Computed values

r2SCAN+rVV10 predicts that polar orthorhombic (Pca21) Hf0.5Zr0.5O2 with Al on 6.25% of the cation sites and P on 6.25% of the cation sites (stress-free, one quasi-random Hf14Zr14Al2P2O64 cell) has a density of 7.637 g/cm³ and an effective polar phonon frequency of 292 cm-1.
r2SCAN+rVV10 predicts that monoclinic (P21/c) ZrO2 with Ce on 12.5% of the cation sites, with the dopants filling adjacent cation planes in turn, normal to the polar phase's a axis (stress-free, Zr28Ce4O64 cell) has a density of 5.983 g/cm³ and an effective polar phonon frequency of 332 cm-1.
DFT (PBEsol) gives randomly placed Mg atoms on Al sites in RhAl in Pm-3m (25.0 per 100 lattice sites, or 50% of the Al sites) a density of 7.75 g/cm³ and a volume change from the perfect crystal with as many sites (uncertain by 0.5 points or more) of 5.1 %.
rev-vdW-DF2 gives solid Al2(C5H10N)2(Me)4 (C5H10N has SMILES [NH-]C1CCCC1) (molecular crystal structure, sp. gr. P41212, primitive cell containing 4 f.u.) a density of 1.099 g/cm³, a lattice constant a of 11.918 Å and a lattice constant c of 12.015 Å.
r2SCAN+rVV10 gives wurtzite AlN co-doped with Sr (25% of cation sites) and Ge (25% of cation sites) (σ = 0, single SQS configuration, Al24Sr12Ge12N48) a density of 4.415 g/cm³, an effective polar phonon frequency (perpendicular to c) of 487 cm-1 and an effective polar phonon frequency (along c) of 432 cm-1.
rev-vdW-DF2 gives solid Cr(CH2tBu)4 (CH2tBu has SMILES CC(C)(C)[CH2-]) (molecular crystal, space group Pbca, 8 formula units per primitive cell, an ordered model of a disordered crystal) a density of 1.018 g/cm³, a shortest lattice constant of 14.637 Å, a middle lattice constant of 16.502 Å and a longest lattice constant of 18.188 Å.
DFT (PBEsol) gives amorphous solid Ir45Ta30N25 (melted and then quenched) (remark: a learned potential made the glass) a density of 17.1 g/cm³.
DFT (PBEsol) predicts that amorphous solid Ti36Si24O40 (melted and then quenched) (remark: its elements have begun to separate, so it may depend on the cell's size; a learned potential made the glass) has a density of 3.87 g/cm³.